At the DFT (PBEsol) level, Mg$_5$CdHfO$_8$ (Immm) shows a static permittivity of 14.4.

At the DFT (PBEsol) level, KLiCdTe$_2$ (I-4m2) shows a static permittivity of 13.3.

According to r2SCAN meta-GGA, YAlO3 (Pnma) (-1.2% uniaxial strain along [100]) has a static permittivity of 16.9. In experiments on unstrained YAlO3 (Pnma), the static permittivity is 16 (298 K).

According to r2SCAN meta-GGA, lithium metaborate (Cc) has a static permittivity of 4.9.

At the DFT (PBEsol) level, aluminum vanadate (P2/c) shows a static permittivity of 33.3.

At the r2SCAN meta-GGA level, rock-salt MgSe (Fm-3m) shows a static permittivity of 17.1.

At the DFT (PBEsol) level, Cu₂ScAlS₄ (I4̄2m, #121) shows a static permittivity of 10.8.

At the DFT (PBEsol) level, CaMgSe$_2$ (R-3m) shows a static permittivity of 14.1.

At the DFT (PBEsol) level, Au$_2$CdSiSe$_2$Te$_2$ (C2) (remark: doubtful) shows a static permittivity of 19.1.

According to r2SCAN meta-GGA, 8H-zinc sulfide (-0.8% biaxial strain in the (11-20) plane) has a static permittivity of 8.4. In the lab, unstrained ZnS (sphalerite, F-43m) shows a static permittivity of 8.3 (at 10^12 Hz).

According to DFT (PBEsol), LiScSTe (P3m1) (remark: doubtful) has a static permittivity of 15.8.

According to DFT (PBEsol), tetragonal silver cadmium iodide (I-42m) (+2.4% biaxial strain in the (100) plane, other dimensions held) has a static permittivity of 6.8.

According to DFT (PBEsol), Ti2Pd2GeSi (R3m) (remark: doubtful) has a static permittivity of 25.9.

According to r2SCAN meta-GGA, ordered NaIn$_{0.5}$Al$_{0.5}$Se$_{1.5}$S$_{0.5}$ (P1) has a static permittivity of 7.7.

At the r2SCAN+D3(BJ) level, Mg2GaPN4 (Pmn21) (+0.8% biaxial strain in the (001) plane) shows a static permittivity of 8.7.

According to DFT (PBEsol), La3Tl3S3Te2Se (Cm) has a static permittivity of 20.9.

According to r2SCAN meta-GGA, RbCsAg$_3$AuAs$_2$ (Cm) (remark: doubtful) has a static permittivity of 13.3.

At the r2SCAN+D3(BJ) level, Hf$_3$GeO$_8$ (Pmmm) shows a static permittivity of 25.8.

According to r2SCAN+D3(BJ), YCd$_2$SbO$_6$ (R3) has a static permittivity of 15.1.

According to r2SCAN+D4, BeCu$_2$SiS$_4$ (I-42m) has a static permittivity of 8.6.

At the DFT (PBEsol) level, ordered Mg$_{0.25}$Cd$_{0.25}$Zn$_{0.5}$S$_{0.75}$Se$_{0.25}$ (Cm) shows a static permittivity of 8.9.

At the DFT (PBEsol) level, Si$_2$CN$_4$ (Aea2) (+2.25% shear strain between [001] and [100]) shows a static permittivity of 6.7.

At the DFT (PBEsol) level, SrZrO2Te (P4mm) shows a static permittivity of 17.7.

According to r2SCAN meta-GGA, Rb$_2$AsCl$_5$ (I4mm) has a static permittivity of 7.2.

According to DFT (PBEsol), In$_5$GaP$_6$ (P-4m2) (remark: doubtful) has a static permittivity of 14.3.

According to r2SCAN meta-GGA, TiGeSi$_2$O$_8$ (Immm) (-0.8% biaxial strain in the (001) plane) has a static permittivity of 19.4.

At the DFT (PBEsol) level, Rb$_2$InH$_5$ (I4mm) shows a static permittivity of 6.6.

At the DFT (PBEsol) level, YTlSe$_2$ (P6$_3$/mmc) (+2% biaxial strain in the (0001) plane, other dimensions held) shows a static permittivity of 23.9.

At the r2SCAN meta-GGA level, BaAl2O4 (C2) shows a static permittivity of 12.5.

According to r2SCAN+D3(BJ), Mg$_2$SiSe$_4$ (Fd-3m) (remark: doubtful) has a static permittivity of 12.7.

At the DFT (PBEsol) level, ordered Ba$_{0.5}$Sr$_{1.5}$BiInS$_5$ (Cm) shows a static permittivity of 23.0.

According to DFT (PBEsol), ordered Mg$_{0.5}$Cd$_{0.25}$Zn$_{0.25}$O (P-4m2) (-1% uniaxial strain along [001]) has a static permittivity of 8.0.